Relaxed structures from a DFT study of an N dangling bond (backed by two Si) near the interface of Si2N2O on Si(001)

They can include metastable forms and reference structures, such as a clean host or a free molecule. Learned potentials proposed many of the starting structures, and made any amorphous part.

A reaction's end (H8N50O25Si161, charge +1, net moment 1 μB), relaxed in r2SCAN:
244
Lattice="11.5491 0 0 0 11.5491 0 -0.0578 0.2343 28.0609" pbc="T T T"
O 7.358 7.476 0.111
N 11.324 0.229 0.172
N 3.497 3.332 0.364
Si 9.49 3.909 0.714
Si 6.539 11.482 0.669
Si 1.378 0.334 0.892
Si 5.096 3.696 0.923
Si 5.892 7.628 0.864
Si 1.365 7.766 0.908
Si 9.7 0.097 0.983
Si 10.476 7.807 0.995
Si 2.07 4.024 1.138
Si 1.898 9.807 2.044
Si 5.812 1.807 2.113
Si 9.622 5.867 2.082
Si 5.96 9.642 2.102
Si 5.588 5.707 2.191
Si 9.525 2.064 2.253
Si 9.758 9.673 2.256
Si 1.673 2.088 2.416
Si 1.922 5.98 2.369
Si 7.645 5.811 3.448
Si 3.898 9.758 3.378
Si 3.807 1.913 3.488
Si 7.625 1.986 3.592
Si 11.473 5.776 3.6
Si 7.785 9.618 3.569
Si 0.093 9.749 3.619
Si 11.36 2.04 3.744
Si 3.828 5.926 3.691
Si 3.831 0.043 4.891
Si 3.833 3.879 4.875
Si 7.67 3.937 4.902
Si 7.684 7.702 4.914
Si 11.534 7.765 4.922
Si 3.866 7.895 4.918
Si 7.699 11.579 4.915
Si 11.513 0.075 5.019
Si 11.477 3.948 5.054
Si 1.929 0.071 6.3
Si 5.759 0.061 6.26
Si 1.93 3.892 6.276
Si 5.744 3.935 6.253
Si 9.541 3.933 6.339
Si 1.925 7.785 6.274
Si 5.77 7.803 6.298
Si 9.604 7.75 6.298
Si 9.579 11.595 6.338
Si 5.762 2.008 7.615
Si 1.94 5.828 7.616
Si 5.737 5.843 7.639
Si 1.925 1.994 7.658
Si 9.582 1.994 7.671
Si 9.588 5.841 7.691
Si 1.901 9.697 7.659
Si 5.765 9.723 7.666
Si 9.579 9.676 7.687
Si -0.017 2.001 8.998
Si 3.852 2.023 8.999
Si 7.658 2.007 9.018
Si 0.011 5.8 8.982
Si 3.826 5.818 9.016
Si 7.651 5.832 9.028
Si -0.018 9.691 9.021
Si 3.833 9.715 9.021
Si 7.66 9.721 9.055
Si 0.006 7.723 10.32
Si 3.829 7.756 10.334
Si -0.014 0.093 10.363
Si 3.842 0.123 10.368
Si 7.663 0.117 10.41
Si -0.004 3.9 10.397
Si 3.819 3.905 10.418
Si 7.662 3.903 10.415
Si 7.648 7.765 10.358
Si 9.617 7.727 11.637
Si 9.619 0.108 11.727
Si 1.918 0.169 11.72
Si 5.727 7.722 11.712
Si 1.918 7.76 11.692
Si 5.733 0.126 11.779
Si 1.895 3.902 11.813
Si 5.736 3.881 11.795
Si 9.615 3.894 11.763
Si 1.911 9.745 12.945
Si 9.633 9.656 12.943
Si 5.704 9.673 12.993
Si 5.75 5.813 13.118
Si 1.922 5.873 13.113
Si 9.576 5.859 13.058
Si 9.658 1.985 13.177
Si 1.892 2.001 13.257
Si 5.721 2.009 13.257
Si 7.685 9.545 14.213
Si 3.773 9.699 14.339
Si 0.01 9.835 14.275
Si 11.494 5.997 14.391
Si 7.737 1.938 14.531
Si 3.849 5.801 14.51
Si 7.681 5.772 14.473
Si -0.028 2.045 14.689
Si 3.787 1.992 14.71
Si 7.663 11.371 15.599
Si 7.606 7.747 15.734
Si 3.765 7.802 15.717
Si -0.029 8.006 15.658
Si 0 4.193 15.846
Si 7.819 3.885 15.908
Si 3.794 11.447 15.905
Si 11.436 11.502 15.933
Si 3.804 4.007 16.09
Si 9.569 8.215 16.927
Si 5.842 10.704 16.897
Si 1.843 7.87 17.085
Si 5.635 8.19 17.054
Si 5.893 3.675 17.235
Si 9.373 11.112 17.179
Si 9.742 4.402 17.329
Si 1.793 4.649 17.334
Si 1.82 11.109 17.26
O 9.289 1.004 18.003
N 1.675 6.31 18.03
N 1.898 9.449 17.977
N 9.109 9.582 18.059
N 6.085 2.205 18.268
H 10.094 3.326 18.278
O 5.372 7.26 18.43
O 1.487 3.507 18.491
Si 9.803 6.561 18.488
H 7.551 6.777 18.514
N 1.925 0.662 18.601
N 6.316 4.711 18.624
Si 6.154 0.505 18.733
N 8.278 7.13 19.121
Si 1.722 2.207 19.422
Si 8.852 1.459 19.489
Si 6.651 3.277 19.511
Si 5.488 5.97 19.454
Si 8.282 8.823 19.499
N 4.855 11.214 19.602
Si 3.313 0.344 19.711
Si 1.114 6.56 19.693
N 11.017 7.053 19.658
Si 1.652 9.458 19.687
N 7.499 0.478 19.873
O 6.802 9.382 19.912
N 3.37 2.051 19.958
N 8.248 3.018 19.968
N 4.082 5.128 19.979
O 0.073 9.66 20.022
N 2.103 7.913 20.34
O 10.127 1.164 20.444
N 2.515 10.631 20.604
Si 4.111 3.409 20.66
Si 10.845 8.414 20.731
Si 5.507 10.008 20.749
O 5.707 3.133 20.841
N 1.329 5.313 20.788
O 6.232 6.462 20.848
N 0.807 2.485 20.938
N 9.223 8.779 20.94
Si 2.992 5.468 21.245
N 4.723 8.594 21.434
Si 7.496 0.334 21.591
Si 10.846 2.062 21.594
Si 8.437 3.271 21.688
O 10.05 3.494 21.789
Si 1.333 3.899 21.789
Si 3.076 8.129 21.812
N 3.052 3.874 21.875
N 6.028 11.134 21.985
H 7.692 4.439 22.133
Si 5.905 7.446 22.11
O -0.022 8.209 22.192
Si 2.418 10.777 22.281
N 8.715 10.971 22.336
N 8.042 1.768 22.485
N 3.052 6.579 22.517
Si 8.677 9.286 22.485
N 7.155 8.487 22.743
O 3.611 11.733 22.71
O 1.07 11.419 22.844
N 2.591 9.259 22.99
Si 5.13 0.323 23.215
N 10.751 1.419 23.217
Si 9.137 0.712 23.408
N 5.169 2.034 23.382
H 6.048 2.534 23.417
N 0.801 4.257 23.439
N 5.375 6.393 23.479
H 6.747 8.87 23.598
Si 11.097 8.077 23.752
Si 0.811 1.08 23.892
O 7.94 6.07 23.871
N 10.53 6.499 23.935
N 9.727 9.122 23.919
N 2.199 2.119 23.961
Si 3.772 5.973 23.996
Si 3.874 2.605 24.3
N 3.491 4.312 24.442
Si 11.311 5.101 24.424
Si 6.521 5.97 24.621
Si 2.196 9.363 24.647
Si 1.887 3.672 24.668
Si 9.205 5.947 24.823
N 5.397 11.35 24.813
N 0.876 8.223 24.852
N 8.516 11.563 24.905
N 9.865 4.353 25.016
H 1.792 10.703 24.952
H 5.209 10.404 25.117
O 6.545 4.465 25.228
Si 9.2 10.032 25.284
N 3.201 6.782 25.415
O 0.564 0.714 25.457
O 3.457 9.296 25.742
O 6.429 7.105 25.794
N 0.659 5.538 25.878
Si 1.505 6.986 25.878
N 4.124 2.074 25.971
Si 5.41 0.967 26.069
N 6.856 1.949 26.146
O 8.073 9.192 26.118
O 8.919 6.687 26.245
N 9.787 1.737 26.327
N 1.628 3.242 26.338
O 10.407 10.49 26.289
Si 8.252 0.978 26.364
Si 9.755 3.433 26.443
Si 10.972 0.477 26.542
Si 6.869 3.618 26.597
Si 7.699 7.703 26.61
Si 3.549 7.942 26.652
Si 2.938 2.434 27.143
Si 0.789 4.422 27.255
N 8.363 3.88 27.366
N 1.986 7.673 27.397
O 5.442 11.651 27.461
O 5.777 4.228 27.584
H 10.017 8.185 27.645
N 10.783 3.979 27.697
O 4.71 8.02 27.741
O 2.405 1.015 27.794
N 8.139 0.285 28.009

A reaction's end (H8N50O25Si161, charge +1, net moment 1 μB), relaxed in r2SCAN:
244
Lattice="11.5491 0 0 0 11.5491 0 -0.0578 0.2343 28.0609" pbc="T T T"
O 7.372 7.459 0.105
N 11.33 0.222 0.168
N 3.51 3.323 0.365
Si 9.496 3.899 0.714
Si 6.547 11.47 0.668
Si 1.384 0.323 0.898
Si 5.113 3.69 0.916
Si 5.912 7.62 0.875
Si 1.369 7.758 0.912
Si 9.703 0.088 0.98
Si 10.478 7.801 0.99
Si 2.083 4.013 1.146
Si 1.896 9.8 2.043
Si 5.816 1.8 2.101
Si 9.618 5.863 2.072
Si 5.968 9.638 2.101
Si 9.52 2.053 2.247
Si 5.588 5.7 2.187
Si 9.754 9.668 2.25
Si 1.668 2.078 2.414
Si 1.918 5.972 2.369
Si 7.641 5.808 3.448
Si 3.897 9.754 3.377
Si 3.805 1.912 3.482
Si 7.619 1.985 3.591
Si 11.463 5.773 3.594
Si 7.784 9.618 3.575
Si 0.086 9.745 3.616
Si 11.351 2.04 3.739
Si 3.825 5.924 3.688
Si 3.817 0.043 4.884
Si 3.82 3.877 4.867
Si 7.656 3.933 4.9
Si 7.671 7.701 4.912
Si 11.518 7.764 4.913
Si 3.856 7.894 4.912
Si 7.685 11.581 4.916
Si 11.496 0.074 5.009
Si 11.456 3.947 5.044
Si 1.908 0.074 6.291
Si 5.74 0.064 6.26
Si 1.907 3.899 6.262
Si 5.724 3.936 6.254
Si 9.525 3.937 6.338
Si 1.908 7.788 6.265
Si 5.754 7.805 6.299
Si 9.589 7.751 6.297
Si 9.564 11.598 6.337
Si 1.887 2.004 7.641
Si 5.73 2.011 7.62
Si 1.913 5.832 7.604
Si 5.71 5.846 7.637
Si 9.558 1.999 7.668
Si 9.565 5.844 7.689
Si 1.874 9.701 7.65
Si 5.738 9.726 7.666
Si 9.555 9.678 7.685
Si 3.797 2.033 8.992
Si 7.633 2.012 9.016
Si 11.503 2.008 9
Si -0.013 5.808 8.981
Si 3.791 5.829 9.007
Si 7.625 5.841 9.025
Si 3.799 9.72 9.019
Si 11.507 9.695 9.02
Si 7.634 9.727 9.054
Si 11.526 7.728 10.325
Si 3.781 7.761 10.334
Si 3.773 0.135 10.36
Si 7.63 0.124 10.409
Si 11.5 0.098 10.365
Si 3.769 3.922 10.409
Si 7.635 3.913 10.411
Si 11.517 3.911 10.399
Si 7.613 7.771 10.357
Si 9.582 7.736 11.635
Si 9.587 0.11 11.733
Si 1.861 0.154 11.749
Si 5.672 0.167 11.739
Si 5.682 7.738 11.698
Si 1.877 7.77 11.712
Si 1.857 3.925 11.829
Si 5.691 3.89 11.767
Si 9.585 3.905 11.765
Si 5.589 9.72 12.929
Si 1.811 9.731 13.006
Si 9.581 9.654 12.956
Si 5.687 5.816 13.094
Si 9.548 5.875 13.063
Si 5.683 2.035 13.242
Si 9.639 1.992 13.175
Si 1.867 5.899 13.152
Si 1.876 2.014 13.253
Si 7.562 9.624 14.115
Si 3.713 9.721 14.342
Si 7.63 5.734 14.438
Si 11.43 6.009 14.449
Si 11.451 9.784 14.376
Si 7.703 1.961 14.501
Si 3.817 5.81 14.524
Si 3.769 2.005 14.712
Si 11.514 2.055 14.672
Si 7.227 7.76 15.512
Si 7.63 11.401 15.576
Si 3.714 7.823 15.717
Si 11.412 7.961 15.841
Si 7.803 3.883 15.919
Si 0.021 4.179 15.857
Si 3.776 11.462 15.913
Si 11.451 11.544 15.943
H 8.683 8.173 15.964
Si 3.81 4.013 16.103
Si 5.828 10.742 16.906
Si 1.827 7.866 17.12
Si 5.548 8.243 17.105
Si 9.383 11.309 17.121
Si 5.898 3.684 17.254
Si 9.764 4.334 17.33
Si 1.817 4.642 17.344
Si 9.534 8.373 17.274
Si 1.828 11.116 17.281
O 9.243 1.182 17.953
N 1.911 9.449 17.997
N 1.712 6.299 18.062
N 9.161 9.861 18.112
N 6.099 2.218 18.288
H 10.151 3.316 18.323
O 5.372 7.28 18.445
O 1.504 3.506 18.502
N 8.585 7.49 18.506
N 1.946 0.666 18.621
N 6.361 4.718 18.628
Si 9.917 6.388 18.568
Si 6.167 0.52 18.75
Si 1.757 2.211 19.436
Si 8.869 1.507 19.487
Si 6.681 3.29 19.523
Si 5.58 5.997 19.456
Si 8.353 8.945 19.461
N 4.878 11.21 19.625
Si 3.332 0.339 19.729
Si 1.191 6.523 19.732
N 11.061 6.942 19.74
Si 1.662 9.44 19.704
N 7.536 0.492 19.865
O 6.846 9.387 19.899
N 3.409 2.055 19.962
N 8.274 3.05 19.994
N 4.189 5.152 20.049
O 0.064 9.577 20.007
O 10.165 1.187 20.407
N 2.134 7.904 20.362
N 2.515 10.623 20.609
Si 4.168 3.399 20.685
N 1.414 5.278 20.809
O 6.413 6.525 20.796
Si 10.858 8.343 20.757
Si 5.545 9.999 20.755
O 5.759 3.114 20.862
N 9.214 8.678 20.931
N 0.851 2.477 20.955
Si 3.066 5.453 21.289
N 4.768 8.566 21.423
Si 7.541 0.319 21.583
Si 10.878 2.06 21.589
Si 8.464 3.261 21.718
O 10.079 3.487 21.797
Si 1.399 3.873 21.82
Si 3.118 8.119 21.83
N 3.119 3.854 21.907
N 6.075 11.12 21.989
Si 5.969 7.435 22.099
H 7.721 4.416 22.193
O 0.002 8.195 22.209
Si 2.453 10.771 22.288
N 8.778 10.947 22.296
N 8.082 1.742 22.484
N 3.077 6.577 22.547
Si 8.708 9.265 22.485
O 3.654 0.19 22.665
N 7.184 8.489 22.757
O 1.108 11.405 22.861
N 2.644 9.258 23.003
Si 5.163 0.32 23.211
N 10.785 1.401 23.205
Si 9.179 0.683 23.4
N 5.201 2.03 23.39
N 0.84 4.246 23.449
N 5.417 6.36 23.445
H 6.081 2.523 23.461
H 6.771 8.876 23.606
Si 11.125 8.063 23.774
Si 0.841 1.073 23.9
O 7.977 6.061 23.862
N 10.562 6.486 23.945
N 9.754 9.106 23.918
N 2.226 2.115 23.965
Si 3.81 5.965 24.014
Si 3.901 2.597 24.311
Si 11.343 5.087 24.431
N 3.522 4.306 24.463
Si 6.556 5.949 24.605
Si 1.916 3.667 24.693
Si 2.227 9.356 24.66
Si 9.235 5.93 24.828
N 5.402 11.335 24.806
N 0.912 8.21 24.857
N 8.533 11.541 24.885
N 9.895 4.338 25.013
H 1.813 10.693 24.961
H 5.206 10.39 25.109
O 6.575 4.445 25.21
Si 9.217 10.015 25.284
N 3.242 6.78 25.425
O 0.582 0.703 25.458
O 6.449 7.084 25.776
O 3.482 9.293 25.756
N 0.698 5.519 25.879
Si 1.541 6.97 25.887
N 4.138 2.057 25.977
Si 5.422 0.948 26.069
N 6.867 1.93 26.13
O 8.086 9.171 26.105
O 8.935 6.669 26.245
N 9.799 1.721 26.306
N 1.641 3.22 26.348
O 10.425 10.477 26.279
Si 8.264 0.961 26.354
Si 9.771 3.415 26.441
Si 10.987 0.465 26.544
Si 6.883 3.599 26.59
Si 7.712 7.684 26.607
Si 3.574 7.94 26.669
Si 2.953 2.416 27.157
Si 0.805 4.404 27.267
N 8.376 3.863 27.355
N 2.01 7.662 27.403
O 5.455 11.628 27.453
O 5.786 4.215 27.566
H 10.021 8.187 27.639
N 10.793 3.967 27.695
O 4.74 8.022 27.742
O 2.418 0.996 27.8
N 8.148 0.272 27.993

A reaction's end (H8N50O25Si161, charge +1, net moment 1 μB), relaxed in r2SCAN:
244
Lattice="11.5491 0 0 0 11.5491 0 -0.0578 0.2343 28.0609" pbc="T T T"
O 7.359 7.472 0.105
N 11.325 0.227 0.169
N 3.501 3.33 0.362
Si 9.491 3.906 0.717
Si 6.539 11.479 0.672
Si 1.381 0.329 0.894
Si 5.102 3.696 0.92
Si 5.896 7.627 0.869
Si 1.364 7.764 0.911
Si 9.699 0.094 0.984
Si 10.476 7.803 0.994
Si 2.075 4.019 1.143
Si 1.897 9.804 2.04
Si 5.815 1.806 2.104
Si 9.621 5.865 2.08
Si 5.963 9.641 2.099
Si 9.524 2.059 2.25
Si 5.586 5.705 2.187
Si 9.755 9.671 2.252
Si 1.67 2.082 2.413
Si 1.921 5.977 2.368
Si 7.642 5.809 3.448
Si 3.897 9.754 3.377
Si 3.807 1.913 3.483
Si 7.622 1.986 3.591
Si 11.471 5.771 3.599
Si 7.785 9.616 3.571
Si 0.091 9.745 3.616
Si 11.357 2.039 3.742
Si 3.826 5.925 3.69
Si 3.826 0.042 4.883
Si 3.831 3.876 4.868
Si 7.666 3.932 4.9
Si 7.679 7.7 4.912
Si 11.53 7.763 4.916
Si 3.864 7.894 4.914
Si 7.695 11.579 4.912
Si 11.508 0.073 5.012
Si 11.473 3.943 5.05
Si 1.923 0.07 6.294
Si 5.753 0.059 6.257
Si 1.926 3.892 6.271
Si 5.736 3.932 6.254
Si 9.537 3.933 6.338
Si 9.6 7.747 6.296
Si 1.921 7.784 6.27
Si 5.765 7.801 6.299
Si 9.575 11.594 6.334
Si 5.752 2.003 7.616
Si 1.936 5.826 7.61
Si 5.73 5.84 7.637
Si 1.918 1.994 7.652
Si 9.576 1.992 7.667
Si 9.582 5.838 7.688
Si 1.895 9.697 7.654
Si 5.758 9.722 7.664
Si 9.572 9.674 7.683
Si 3.836 2.016 9.005
Si 7.652 2.005 9.015
Si 11.526 2.001 8.995
Si 0.006 5.8 8.978
Si 3.817 5.819 9.014
Si 7.644 5.834 9.025
Si 3.824 9.713 9.02
Si 11.525 9.69 9.018
Si 7.653 9.721 9.053
Si 0 7.721 10.318
Si 3.821 7.756 10.335
Si -0.022 0.092 10.361
Si 3.824 0.114 10.38
Si 7.654 0.117 10.409
Si -0.01 3.901 10.395
Si 3.811 3.907 10.416
Si 7.655 3.903 10.41
Si 7.638 7.764 10.356
Si 9.608 7.728 11.631
Si 9.612 0.111 11.724
Si 1.893 0.152 11.74
Si 5.717 7.729 11.71
Si 1.908 7.757 11.695
Si 5.724 0.13 11.778
Si 1.887 3.9 11.814
Si 5.728 3.885 11.788
Si 9.607 3.895 11.757
Si 9.619 9.655 12.94
Si 1.881 9.721 12.979
Si 5.686 9.678 12.992
Si 5.738 5.819 13.113
Si 1.919 5.874 13.116
Si 9.569 5.861 13.052
Si 9.655 1.987 13.174
Si 1.891 1.999 13.258
Si 5.713 2.019 13.254
Si 7.67 9.576 14.202
Si 3.762 9.707 14.344
Si 11.509 9.813 14.312
Si 11.482 5.987 14.388
Si 7.731 1.952 14.52
Si 3.847 5.802 14.513
Si 7.672 5.784 14.461
Si -0.029 2.038 14.68
Si 3.786 1.996 14.71
Si 7.655 11.394 15.601
Si 3.749 7.808 15.713
Si 7.553 7.765 15.712
Si 11.495 7.959 15.714
Si 0.032 4.181 15.838
Si 7.808 3.901 15.899
Si 3.788 11.456 15.909
Si 11.443 11.509 15.945
Si 3.813 4.01 16.094
Si 9.473 8.273 16.927
Si 5.836 10.725 16.899
Si 1.847 7.874 17.095
Si 5.609 8.214 17.053
Si 5.898 3.688 17.24
Si 9.377 11.179 17.162
Si 9.758 4.4 17.283
Si 1.814 4.645 17.337
Si 1.828 11.117 17.265
O 9.296 1.062 18
N 1.693 6.308 18.038
N 1.905 9.453 17.983
N 9.112 9.638 18.058
N 6.092 2.221 18.278
H 10.094 3.416 18.332
O 5.392 7.273 18.429
O 1.491 3.513 18.498
Si 9.861 6.52 18.497
H 7.566 6.785 18.494
N 1.932 0.668 18.609
N 6.335 4.729 18.628
Si 6.158 0.518 18.736
N 8.344 7.211 18.979
Si 1.73 2.213 19.429
Si 8.859 1.478 19.496
Si 6.661 3.292 19.518
Si 5.499 5.984 19.456
Si 8.301 8.891 19.486
N 11.037 7.06 19.643
N 4.864 11.223 19.61
Si 3.32 0.351 19.717
Si 1.147 6.561 19.695
Si 1.661 9.465 19.689
N 7.513 0.482 19.87
O 6.81 9.387 19.908
N 3.38 2.059 19.961
N 8.255 3.033 19.98
N 4.102 5.146 19.999
O 0.076 9.66 20.019
N 2.112 7.921 20.344
O 10.137 1.174 20.442
N 2.521 10.635 20.607
Si 4.122 3.414 20.671
Si 10.854 8.419 20.733
O 5.718 3.147 20.847
N 1.337 5.32 20.795
O 6.295 6.493 20.819
Si 5.513 10.016 20.754
N 0.815 2.492 20.942
N 9.224 8.768 20.929
Si 3.001 5.475 21.259
N 4.736 8.59 21.428
Si 7.509 0.336 21.592
Si 10.854 2.067 21.599
Si 8.443 3.273 21.703
O 10.057 3.498 21.793
Si 1.342 3.9 21.799
Si 3.088 8.135 21.819
N 3.06 3.879 21.879
N 6.041 11.136 21.987
Si 5.925 7.447 22.105
H 7.698 4.439 22.152
O -0.02 8.198 22.188
Si 2.428 10.784 22.284
N 8.735 10.972 22.322
N 8.051 1.765 22.488
N 3.056 6.587 22.525
Si 8.688 9.289 22.486
O 3.625 0.193 22.693
N 7.168 8.489 22.741
O 1.08 11.426 22.844
N 2.603 9.267 22.993
Si 5.139 0.331 23.216
N 10.759 1.419 23.218
Si 9.148 0.709 23.411
N 5.174 2.043 23.379
H 6.054 2.536 23.446
N 0.809 4.259 23.441
N 5.387 6.385 23.461
H 6.772 8.851 23.611
Si 11.103 8.071 23.756
Si 0.82 1.085 23.899
O 7.949 6.068 23.862
N 10.535 6.496 23.935
N 9.738 9.122 23.913
N 2.205 2.125 23.96
Si 3.782 5.976 24.001
Si 3.879 2.607 24.307
N 3.498 4.316 24.443
Si 11.318 5.099 24.428
Si 6.53 5.964 24.613
Si 1.893 3.678 24.678
Si 2.2 9.364 24.652
Si 9.21 5.941 24.822
N 0.886 8.217 24.846
N 5.397 11.352 24.81
N 8.518 11.558 24.898
N 9.871 4.35 25.013
H 1.787 10.701 24.951
H 5.208 10.405 25.112
O 6.553 4.461 25.219
Si 9.206 10.03 25.283
N 3.214 6.789 25.414
O 0.57 0.714 25.458
O 3.459 9.301 25.744
O 6.433 7.104 25.779
N 0.674 5.53 25.874
Si 1.516 6.982 25.88
N 4.127 2.072 25.973
Si 5.413 0.965 26.073
N 6.858 1.946 26.138
O 8.078 9.184 26.106
O 8.918 6.68 26.241
N 9.79 1.734 26.315
N 1.632 3.237 26.34
O 10.416 10.487 26.278
Si 8.254 0.975 26.366
Si 9.758 3.429 26.443
Si 10.977 0.476 26.545
Si 6.872 3.615 26.595
Si 7.7 7.699 26.607
Si 3.554 7.947 26.658
Si 2.941 2.429 27.15
Si 0.794 4.417 27.262
N 8.365 3.876 27.362
N 1.99 7.672 27.395
O 5.445 11.644 27.458
O 5.777 4.23 27.573
H 10.016 8.183 27.643
N 10.784 3.979 27.693
O 4.72 8.025 27.737
O 2.407 1.008 27.791
N 8.14 0.282 28.001

A reaction's end (H8N50O25Si161, charge +1, net moment 1 μB), relaxed in r2SCAN:
244
Lattice="11.5491 0 0 0 11.5491 0 -0.0578 0.2343 28.0609" pbc="T T T"
O 7.376 7.452 0.103
N 11.331 0.243 0.171
N 3.51 3.335 0.364
Si 9.498 3.916 0.712
Si 6.548 11.484 0.671
Si 1.386 0.335 0.897
Si 5.112 3.701 0.918
Si 5.92 7.622 0.877
Si 1.374 7.765 0.916
Si 9.704 0.102 0.984
Si 10.483 7.806 0.992
Si 2.083 4.022 1.147
Si 1.898 9.808 2.041
Si 5.817 1.809 2.102
Si 9.619 5.869 2.078
Si 5.972 9.643 2.097
Si 9.522 2.066 2.247
Si 5.59 5.704 2.192
Si 9.756 9.675 2.247
Si 1.671 2.086 2.416
Si 1.919 5.977 2.374
Si 3.9 9.754 3.373
Si 3.807 1.915 3.483
Si 7.642 5.806 3.453
Si 7.621 1.988 3.591
Si 11.465 5.771 3.598
Si 7.787 9.618 3.573
Si 0.087 9.747 3.614
Si 11.352 2.042 3.739
Si 3.826 5.923 3.692
Si 3.819 0.042 4.881
Si 3.822 3.876 4.871
Si 7.654 3.93 4.906
Si 7.671 7.701 4.911
Si 11.517 7.763 4.911
Si 3.856 7.894 4.91
Si 7.686 11.581 4.913
Si 11.496 0.074 5.009
Si 11.459 3.944 5.05
Si 1.91 0.069 6.289
Si 5.74 0.057 6.259
Si 1.911 3.891 6.267
Si 5.722 3.926 6.262
Si 9.525 3.929 6.342
Si 9.589 7.745 6.294
Si 1.907 7.782 6.259
Si 5.754 7.798 6.296
Si 9.564 11.593 6.336
Si 1.894 1.993 7.646
Si 5.725 1.996 7.627
Si 1.913 5.827 7.602
Si 5.708 5.84 7.637
Si 1.872 9.691 7.643
Si 9.555 1.989 7.672
Si 9.563 5.838 7.688
Si 5.739 9.716 7.661
Si 9.554 9.67 7.682
Si 3.797 2.007 9.012
Si 7.628 1.997 9.02
Si 11.506 1.994 8.997
Si -0.013 5.8 8.977
Si 3.788 5.821 9.008
Si 7.623 5.833 9.024
Si 3.797 9.7 9.008
Si 11.506 9.681 9.014
Si 7.633 9.713 9.051
Si 11.524 7.717 10.324
Si 3.781 7.753 10.336
Si 3.769 0.09 10.371
Si 7.624 0.105 10.41
Si 3.77 3.913 10.409
Si 7.626 3.902 10.407
Si 11.516 3.9 10.39
Si 7.612 7.76 10.36
Si 11.501 11.63 10.357
Si 9.582 7.724 11.637
Si 5.67 0.117 11.75
Si 9.582 3.895 11.749
Si 5.681 7.73 11.702
Si 1.876 7.75 11.711
Si 9.589 11.636 11.72
Si 1.849 0.097 11.758
Si 1.853 3.904 11.82
Si 5.687 3.895 11.773
Si 9.585 9.644 12.958
Si 1.79 9.682 13.046
Si 5.622 9.681 12.978
Si 9.632 1.977 13.145
Si 5.693 5.823 13.108
Si 1.871 5.876 13.141
Si 9.541 5.855 13.056
Si 1.885 1.976 13.225
Si 5.65 2.013 13.205
Si 7.609 9.587 14.169
Si 7.669 1.928 14.429
Si 7.633 5.807 14.447
Si 11.43 5.998 14.426
Si 3.712 9.698 14.353
Si 11.416 9.702 14.426
Si 3.81 5.81 14.524
Si -0.029 1.982 14.623
Si 3.758 1.992 14.708
Si 7.609 11.415 15.557
Si 3.674 7.81 15.734
Si 7.449 7.801 15.678
Si 7.712 3.859 15.795
Si 0.104 4.117 15.76
Si 11.29 7.875 15.918
Si 3.768 11.454 15.911
Si 11.431 11.503 15.946
Si 3.797 4.01 16.102
Si 5.819 10.727 16.894
Si 9.741 4.086 17.026
Si 1.768 7.863 17.114
Si 5.552 8.213 17.053
Si 9.182 8.272 17.138
Si 9.346 11.285 17.103
Si 5.887 3.678 17.244
Si 1.818 11.117 17.276
Si 1.806 4.643 17.36
H 9.857 5.512 17.82
O 9.26 1.154 17.96
N 1.895 9.451 17.99
N 9.053 9.819 18.038
N 1.681 6.296 18.074
N 6.11 2.217 18.275
H 10.021 3.361 18.268
O 5.38 7.287 18.432
O 1.464 3.502 18.503
N 1.947 0.668 18.622
N 6.373 4.721 18.61
N 8.587 7.478 18.62
Si 6.177 0.515 18.732
Si 9.619 6.323 19.293
Si 1.751 2.213 19.436
Si 5.585 6.008 19.436
Si 8.876 1.495 19.489
Si 6.689 3.291 19.507
Si 8.361 8.999 19.465
N 4.888 11.227 19.619
Si 3.345 0.358 19.721
Si 1.181 6.556 19.742
Si 1.683 9.475 19.697
N 11.08 7.064 19.782
N 7.539 0.491 19.866
N 3.409 2.075 19.947
O 6.852 9.4 19.931
N 8.284 3.047 19.978
N 4.192 5.164 20.035
O 0.094 9.693 20.024
O 10.172 1.191 20.413
N 2.127 7.935 20.366
N 2.55 10.639 20.615
Si 4.172 3.417 20.673
O 5.763 3.125 20.845
N 1.404 5.296 20.804
O 6.417 6.531 20.785
Si 10.899 8.477 20.788
Si 5.541 10.018 20.758
N 9.237 8.744 20.942
N 0.855 2.487 20.96
Si 3.064 5.471 21.274
N 4.77 8.578 21.417
Si 7.533 0.339 21.588
Si 10.882 2.07 21.592
Si 8.467 3.276 21.703
O 10.082 3.501 21.788
Si 1.401 3.888 21.818
Si 3.121 8.141 21.832
N 3.121 3.873 21.895
N 6.067 11.14 21.993
Si 5.97 7.446 22.086
H 7.726 4.441 22.158
O 0.022 8.311 22.244
Si 2.463 10.791 22.293
N 8.767 10.973 22.314
N 8.079 1.767 22.482
N 3.077 6.592 22.536
Si 8.701 9.293 22.504
O 3.651 0.222 22.679
N 7.19 8.491 22.757
O 1.11 11.422 22.855
N 2.663 9.28 23.012
Si 5.163 0.343 23.217
N 10.783 1.419 23.209
Si 9.172 0.711 23.409
N 5.202 2.054 23.391
N 0.841 4.268 23.444
N 5.418 6.373 23.435
H 6.081 2.546 23.472
H 6.795 8.824 23.637
O 7.981 6.069 23.848
Si 11.127 8.11 23.796
Si 0.841 1.088 23.9
N 10.573 6.521 23.926
N 9.736 9.129 23.943
N 2.223 2.135 23.964
Si 3.81 5.983 24.005
Si 3.899 2.617 24.311
Si 11.351 5.118 24.423
N 3.52 4.326 24.458
Si 6.559 5.965 24.595
Si 1.913 3.688 24.691
Si 2.242 9.383 24.669
Si 9.242 5.962 24.811
N 5.409 11.36 24.81
N 0.915 8.248 24.875
N 8.526 11.572 24.895
N 9.902 4.372 25.005
H 1.843 10.728 24.957
H 5.233 10.41 25.111
O 6.574 4.466 25.21
Si 9.202 10.045 25.302
N 3.245 6.807 25.412
O 0.579 0.716 25.457
O 6.456 7.109 25.758
O 3.488 9.315 25.772
N 0.705 5.542 25.872
Si 1.547 6.995 25.888
N 4.136 2.076 25.976
Si 5.423 0.97 26.074
N 6.865 1.957 26.138
O 8.07 9.204 26.124
O 8.943 6.707 26.224
N 9.801 1.751 26.307
N 1.64 3.24 26.346
O 10.414 10.504 26.292
Si 8.264 0.992 26.364
Si 9.773 3.448 26.434
Si 10.985 0.492 26.547
Si 6.882 3.626 26.592
Si 7.712 7.705 26.604
Si 3.582 7.952 26.67
Si 2.95 2.432 27.155
N 8.378 3.895 27.349
Si 0.808 4.427 27.265
N 2.021 7.667 27.408
O 5.455 11.647 27.456
O 5.785 4.238 27.569
H 10.028 8.186 27.64
N 10.793 3.997 27.689
O 4.752 8.022 27.74
O 2.415 1.011 27.795
N 8.149 0.295 27.997
